Computed values

Within SevenNet-0+D3(BJ) (machine-learned potential), BaSrF4 in Imma is found to have a Hill shear modulus of 24.82 GPa, an aggregate Young's modulus Y (VRH) of 65.41 GPa, a maximum zone-centre phonon frequency ω_max of the modelled cell of 331.2 cm⁻¹, an energy per atom referenced to the R3̄m atomic arrangement of -0.330 meV/atom, a VRH Poisson's ratio of 0.318 and an aggregate compressional wave velocity V_P of 4.544 km/s.
Within WC, monoclinic ordered Mg₀.₃₇₅Zn₀.₆₂₅O in Cm (-0.5% uniaxial strain along [100]) is found to have a theoretical E_gap of 1.44 eV.
monoclinic NiCaCl₅ in C2/c was studied in GGA-PBE (remark: doubtful: it includes the strain energy of another functional's geometry), where its formation energy from the elements equals -1.21 eV per atom.
Cd2SeS in P-4m2 (+0.75% biaxial strain in the (001) plane) was studied in HSEsol, where its theoretical direct band gap equals 1.557 eV.
tetragonal ordered Li₀.₅Na₀.₅InSe₂ in I4̄ was studied in MACE-MPA-0+D3(BJ) (machine-learned potential) (remark: without LO-TO splitting), where its maximum zone-center phonon frequency (no LO-TO splitting) equals 336 cm⁻¹.
Within r²SCAN, AuGaTe2 in R3m (on the lattice of AuInTe2) (remark: doubtful) is found to have a density of electronic states g(E) within roughly 0.2 eV on either side of the Fermi level of 0.218 states/eV per atom.
Within MACE-MPA-0 (machine-learned potential), rhombohedral NiMoSi₄ in R3̄m (remark: doubtful: it relaxed to a cell whose proportions differ from the given one's by over 8%) is found to have a formation energy from the elements of -0.17 eV per atom.
Within GGA-PBEsol, rhombohedral InYOSe in R3m is found to have a formation energy from the elements of -1.88 eV per atom.